Calculations on a Si dangling bond (backed by three Si) near the interface of HfO2 on Si(001) (0.7 Å into the Si from interface 2, the lower (001) face of Si against HfO2) with HISS (remark: one site in one model; the same calculation in HSE06 failed its lab check) yield an effective correlation energy U (charge 0) of 0.27 eV.
Calculations on Hf0.5Zr0.5O2:Al (Pca2₁, 6.25% cation-site substitution, 1.56% of O sites vacant for charge balance) ((111)-oriented film at 0% epitaxial strain, biaxial, one Hf15Zr15Al2O63 special quasirandom structure, uniform switching through the Pbcm phase, oxygen ions passing through the cation planes) with r2SCAN (remark: not checked against measurements) yield a switching barrier of 157.6 meV per formula unit, an energy of the reversed state relative to the start, with the dopants left in place of 12.2 meV per formula unit and a spontaneous polarization (half the charge switched along c) of 74.3 μC/cm².
Calculations on the model's only Si atom bonded to two O, one N and one Si in the Si in a stack of crystalline Si(001) with a nitrided SiO2 overlayer with PBEsol on HSE06 geometries (remark: atoms' shifts narrowly missed their lab check; one small model of the interface; the frozen core made Si's shifts 12% too large in test molecules) yield an initial-state Si 2p binding-energy shift (relative to the mean line inside the Si) of 1.11 eV.
Calculations on wurtzite Al0.67Sc0.33N with Gd on 2.08% of the cation sites (stress-free, one quasi-random Al31Sc16GdN48 cell) with r2SCAN+rVV10 yield a density of 3.544 g/cm³, an effective polar phonon frequency (perpendicular to c) of 605 cm-1 and an effective polar phonon frequency (along c) of 488 cm-1.